| crystal | symmetry | case | functional | remark | result |
|---|---|---|---|---|---|
| NaCuZr2F11 | P-1 | - | r2SCAN meta-GGA | the magnetic order is undecided | total magnetic moment per atom 0.07 μ_B/atom |
| MgNi₄Al₂Sn | P4/mmm | - | r2SCAN meta-GGA | - | calculated bandgap energy 0.00 eV |
| BaEuTe₄ | P4/nbm | - | DFT (PBE) | - | ΔHf -1.17 eV per atom |
| GdMoO4Cl | C2/m | - | r2SCAN+rVV10 | - | ΔHf -2.74 eV per atom |
| CoSi₂O₅ | Pc | - | r2SCAN+U | the magnetic order is undecided | largest site-resolved magnetic moment 2.53 μB; saturation magnetisation μ_0M_s 0.00 T; energy gain of the FM state over the most stable alternative spin configuration -16 meV per magnetic atom |
| CuSiO₃ | Pmma | - | r2SCAN meta-GGA | - | largest site-resolved magnetic moment 0.71 μB; saturation magnetisation μ_0M_s 0.00 T; energy gain of the FM state over the most stable alternative spin configuration -2 meV per magnetic atom |
| Sc₂Ir | Fd3̄m | - | r2SCAN meta-GGA | - | mass density 8.11 g/cc; signed distance to the hull of all other phases (positive above) 49 meV/atom; cohesive energy of the solid 5.86 eV per atom; DOS at EF 1.08 per eV per atom |
| PaOF₃ | Cm | - | r2SCAN+rVV10, harmonic | - | minimum optical phonon frequency at q = 0 (r2SCAN, imaginary given as negative) 70 1/cm; highest Γ-point phonon frequency without LO-TO splitting (r2SCAN) 431 1/cm; lowest wavenumber of the cell-doubling phonons calculated with r2SCAN (negative if imaginary) -66 1/cm; r2SCAN imaginary soft-mode frequency (most negative value, 0 if none) -66 1/cm; maximum phonon wavenumber at the r2SCAN level 825 1/cm |
| Rb₂LiLuF₆ | P6₃mc | - | HSE06 hybrid DFT | - | total magnetic moment per atom 0.00 μ_B/atom |
| Cs₂HfTe₃ | C2/c | spin-restricted | DFT (PBE) | - | volume 46.6 Å³/atom |
| TaSF₂ | P4/mmm | - | DFT (PBE) | - | compression modulus 107 GPa |
| VGa | P4/mmm | - | r2SCAN meta-GGA | - | shear elastic modulus 68 GPa; Young's modulus E 172 GPa |